{"formula": "LuSbO4", "sg": "P2/c, monoclinic", "case": "in the LuBiO4 lattice", "xc": "MACE-MPA-0 (machine-learned potential)", "remark": "doubtful: this method may have relaxed the cell to another structure than the given one; without LO-TO splitting", "highest Γ-point phonon frequency [cm⁻¹]": 674}
{"formula": "SiO2", "sg": "Ibam, orthorhombic", "measured": "SiO2 (amorphous, fused silica): band gap 9.0 eV (298 K)", "xc": "DD-RSH-CAM", "theoretical energy gap [eV]": 10.83}
{"formula": "NbTiHf2N4", "sg": "P3m1, trigonal", "xc": "r2SCAN", "ρ [g cm⁻³]": 10.58, "mean distance to the closest neighbouring atom [Å]": 2.203, "lattice parameter a [Å]": 3.052, "lattice constant c [Å]": 10.78, "average Ti-site bond length (6 nearest neighbors) [Å]": 2.185}
{"formula": "Co4YMg", "sg": "F-43m, cubic", "xc": "r2SCAN+rVV10", "net spin moment [Bohr magnetons per atom]": 0.93}
{"formula": "LiYS2", "sg": "P2/m, monoclinic", "xc": "r2SCAN", "softest optical mode frequency at q = 0 (negative if unstable) [cm⁻¹]": 97.18, "mean high-frequency relative permittivity": 4.731, "long-wavelength index of refraction (isotropic average)": 2.175}
{"formula": "CdCaNH", "sg": "P6_3mc, hexagonal", "xc": "PBEsol+D3(BJ)-ATM", "remark": "without LO-TO splitting", "highest Γ-point phonon frequency [cm⁻¹]": 1479}
{"formula": "Al2GaP3", "sg": "Immm, orthorhombic", "xc": "GFN1-xTB (tight binding)", "remark": "without LO-TO splitting", "highest Γ-point phonon frequency [cm⁻¹]": 256}
{"formula": "Heusler AlCo2Ti", "sg": "Fm-3m, cubic", "case": "+3.6% biaxial strain in (001), no Poisson relaxation", "xc": "EAM (force field)", "softest optical mode frequency at q = 0 (negative if unstable) [cm⁻¹]": 144.5}
{"formula": "ZnAg2I4", "sg": "I-4, tetragonal", "xc": "PBEsol", "total (electronic + ionic) dielectric constant": 7.0}
{"formula": "Ba3RaF8", "sg": "Pm-3m", "xc": "PBEsol", "cell volume per atom [A^3/atom]": 19.7}
{"formula": "Y3CuPd2In3", "sg": "P-6", "xc": "TM", "cell volume per atom [A^3/atom]": 21.1}
{"formula": "Bi2SrBaO2Se3", "sg": "Cm, monoclinic", "xc": "HSE12s", "theoretical Eg^dir [eV]": 1.825}